Within rev-vdW-DF2, the band of the torsion of CH3 bonded to Si (mixed with the motion of the slab's own bonds; the higher in wavenumber of 2 such; one mode per cell) at the reacting site after the step SiMe3Cl → SiMe3* + Cl* on bare α-Al2O3(0001) (1.4 nm² cell) (remark: such values missed their lab check in r2SCAN+rVV10; other bonds also changed, which the equation doesn't show; the product may have lower forms; less sure, as it couples to atoms that were held) is found to have a harmonic vibrational wavenumber ν̃ of 388 cm-1.
Within transition-state theory with Eckart tunneling on r2SCAN-D4//ωB97X-D3(BJ), gas-phase ligand exchange between AlF3 and SiCl(CH3)3 to form AlClF2 and SiF(CH3)3 (remark: not checked against measurements; overstated, as the saddle lies below the reactants) is found to have a log₁₀ of the rate coefficient in cm³ molecule⁻¹ s⁻¹ at 100 °C in the high-pressure limit of -10.9, a log₁₀ of the rate coefficient in cm³ molecule⁻¹ s⁻¹ at 200 °C in the high-pressure limit of -11.7, a log₁₀ of the rate coefficient in cm³ molecule⁻¹ s⁻¹ at 300 °C in the high-pressure limit of -12.1 and a log₁₀ of the rate coefficient in cm³ molecule⁻¹ s⁻¹ at 400 °C in the high-pressure limit of -12.4.
a Si dangling bond (backed by two Si and one O) near the interface of HfO2 on Si(001) (0.6 Å into the Si from interface 2, the lower (001) face of Si against HfO2, total charge 0, reaction: Si-H + HF → Si-F + H2) was studied in RPBE (remark: one path at one site in one model; not checked against measurements), where its ΔE‡ (forward) equals 0.89 eV, its activation energy of the reverse reaction equals 2.17 eV and its reaction energy, ΔE equals -1.27 eV.
Within binary-encounter-Bethe (BEB) theory on G0W0 levels//ωB97X-D3(BJ), gaseous NHSiMe3 (name: trimethylsilylaminyl radical) (remark: not checked against measurements) is found to have a total electron ionization cross section at 100 eV of 14.7 Å², a total electron ionization cross section at 200 eV of 11.4 Å², a total electron ionization cross section at 500 eV of 6.61 Å² and a total electron ionization cross section at 1000 eV of 3.98 Å².
Within B3LYP-D4/C-PCM, HF2⁻-induced splitting of Zr(OH)3-OZr(OH)3 (ZrO2 model cluster) at its Zr–O bond under aqueous conditions (6 extra explicit H2O, [etchant] = 1 M, incoming ligand coordinates to the metal first) (remark: this method missed its lab check; the metal has fewer neighbors than in many solids, so may react far more easily than its film; the metal may hold too few waters; ωB97M-V's barriers on metals are below measured ones; forms with a further bridge, which can be much lower, were left out) is found to have a free energy difference at 25 °C between the two points that fix the ωB97M-V barrier (upper minus lower) of 58.2 kJ mol⁻¹.
Within rev-vdW-DF2, the band of the Si-O stretch of OH bonded to Hf and Si (one mode per cell) at the reacting site before the step O-HfCl3* + tBuOH → O-HfCl2(OtBu)* + HCl (earlier: HfCl4 binds at O-H and loses Cl as HCl) on α-cristobalite SiO2(101) with 4.9 single silanols per nm² (1.6 nm² cell) (remark: not checked against measurements; less sure, as it couples to atoms that were held) is found to have an IR intensity per cell from the dynamic dipole normal to the surface of 40 km/mol.
Within PBEsol, a 2-atom indium cluster supported on β-Si3N4(10-10) bearing 4.5 NH2 and 4.5 NH per square nanometre (non-reacted adsorption configuration) (remark: the same calculation in r2SCAN+rVV10 missed its lab check; may include a change of the surface itself) is found to have a heaped or upright form energy, taken relative to the flat-lying form of 0.22 eV.
Within CCSD(T)//ωB97X-D3(BJ), gaseous SnMe3(NMe2) (name: (dimethylamido)trimethyltin) (remark: not checked against measurements) is found to have a vertical ionisation energy (VIE) of 7.70 eV and an IP_ad of 7.10 eV.
vapor-phase TaCl4(OSiH3) splitting into neutral TaCl4 and SiH3O fragments was studied in CCSD(T)//ωB97X-D3(BJ) (remark: not checked against measurements), where its D_0 equals 4.82 eV.
Within rev-vdW-DF2, a 4-atom copper nucleus on the clean GaAs(110) surface (putative global minimum, unreacted with the surface) (remark: the same calculation in r2SCAN+rVV10 missed its lab check; an atom lies within the surface; includes a change of depth between the clusters; rests on an intact structure that is metastable against reacting with the surface) is found to have a dissociation energy into adsorbed 2-atom and 2-atom clusters of 0.43 eV.
Within r2SCAN, an extra W atom in porous organosilicate glass (SiCOH) with two methyl groups to three Si (charge +1, mean over cells) (remark: not checked against measurements; the glass is a bond-switching model; a saddle is unconfirmed; an electronic state is unsure; a lower path may be missing) is found to have an overall barrier to travel 10 Å from the most stable position of 2.54 eV.
interstitial O near the interface of SiO2 on 4H-SiC(1-100) (0.1 Å into the amorphous SiO2 from interface 2, bonded to 1 C + 2 Si at charge +2, bonded to 2 Si at charge -2) was studied in TASK (remark: one site in one model; shallow levels aren't counted; its rebonding leaves an atom further out short of a bond; its depth differs with its charge), where its most stable defect charge state at the valence-band edge of 4H-SiC equals 1 e and its most stable charge state when E_F lies at the CBM of 4H-SiC equals -2 e.
Within RPBE on rescaled r2SCAN geometries, B trapped at a vacancy in Au (Fm-3m) (B next to 5 Au, including the vacancy's formation, B taken from B2H6 with release of H2) (remark: not checked against measurements) is found to have an energy of solution ΔE_sol (ZPE not included) of 2.05 eV and an impurity solution energy after r2SCAN zero-point correction of 1.71 eV.
Within RPBE//rev-vdW-DF2, (CH3)3CNH2(ads) on Mo(110) with an initial acetylacetonate coverage of 2.3 per nm² (1.75 nm² cell, acac: acetylacetonate) (remark: the same calculation in rev-vdW-DF2 missed its lab check on clean surfaces; the layer has a lower arrangement that the search missed) is found to have an adsorption energy E_ads (negative = bound) of 0.69 eV.
Within r2SCAN, S migration by the interstitial mechanism in WSi2 (I4/mmm) (at the highest saddle for diffusion within the (001) plane, S next to 2 Si and 3 W) is found to have a shortest sulfur-silicon distance of 2.03 Å, a shortest sulfur-tungsten distance of 2.13 Å, a shortest distance from S to any Si site of the undistorted host lattice of 1.47 Å and a site-to-site distance d for the S jump of 1.27 Å.
A surface Si atom (bonded to 4 Ti and 2 Si, and to S of the adsorbate; level with the adsorbate-free surface's top heavy atom) beside intact adsorbed COS on bare, unpassivated (001) surface of the C54 polymorph of TiSi2 (θ = 0.64 nm⁻²) was studied in RPBE ΔSCF on r2SCAN+rVV10 geometries (remark: its lab check passed, but had no case like this; the thin slab distorts; the surface is metastable, as it has a lower form; partly dissociated, with a bond stretched by over 18%), where its Si 2p3/2 BE (vs. E_F, one-point calibration to experiment) equals 99.85 eV and its ΔE_B(Si 2p3/2) relative to the substrate line equals 0.77 eV.